{"formula": "clean (010)-oriented NiSi surface (Pnma convention, b shorter than a and c)", "case": "surface Ni atom (bonded to H and 4 Si, and to Al of the adsorbate; 0.1 Å above the adsorbate-free surface's top heavy atom) beside reacted AlH3(NMe3) (split into C3H11AlN (on Ni and Si) and H (on Si)), 0.89 nm⁻² coverage", "xc": "RPBE ΔSCF on r2SCAN+rVV10 geometries", "remark": "its lab check passed, but had no case like this; the thin slab distorts; the surface is metastable, as it has a lower form; other products may be lower", "Ni 2p3/2 relative binding energy (substrate line set to zero) [eV]": -0.16}